Computed values

r2SCAN on r2SCAN+rVV10 geometries run on bare bixbyite Y2O3(111), Cl atom (bonded to 3 Y of the surface) of reacted SiMe3Cl (split into C3H9Si (on O and Y) and Cl (on Y)), coverage 0.52 per nm² (remark: other products may be lower) finished: Bader charge of Cl (ground state) = -0.82 e, Bader charge of Cl (with the core hole, counting its charge) = -0.01 e, adsorbate's gain of Bader electrons with the core hole (which overstates the charge transfer) = 0.17
r2SCAN on r2SCAN+rVV10 geometries run on Ru(0001), with a full layer of H in fcc hollows, Cl atom (bonded to Ga; one of 3 alike) of intact adsorbed GaCl3, coverage 0.99 per nm² finished: Bader charge of Cl (ground state) = -0.57 e, Bader charge of Cl (with the core hole, counting its charge) = 0.06 e, adsorbate's gain of Bader electrons with the core hole (which overstates the charge transfer) = 0.49
r2SCAN on r2SCAN+rVV10 geometries run on bare (111)-oriented platinum surface, Cl atom (in Cl3Si; bonded to Si; one of 2 alike) of reacted SiHCl3 (split into Cl3Si (on Pt) and H (on Pt)), areal coverage of 0.94 per square nanometer (remark: other products may be lower) finished: Bader charge of Cl (ground state) = -0.72 e, Bader charge of Cl (with the core hole, counting its charge) = -0.03 e, adsorbate's gain of Bader electrons with the core hole (which overstates the charge transfer) = 0.59
r2SCAN on r2SCAN+rVV10 geometries run on (0001) face of beta-Si3N4 bearing 6.0 NH2 and 6.0 NH species per square nanometre, Cl atom (in Cl3H5HfN3Ti; bonded to Ti; one of 2 alike) of the adsorbed product of the step Hf-N-H* + TiCl4 → Hf-N-TiCl3* + HCl (earlier: HfCl4 binds at N-H and loses Cl as HCl, then NH3 replaces the grafted group's Cl with NH2, releasing HCl (three times)), areal coverage of 0.67 per square nanometer (remark: the product may have lower forms) finished: Bader charge of Cl (ground state) = -0.68 e, Bader charge of Cl (with the core hole, counting its charge) = 0.03 e, adsorbate's gain of Bader electrons with the core hole (which overstates the charge transfer) = 0.14, range of the initial-state Cl 2p3/2 shifts over the like atoms (highest less lowest) = 0.10 eV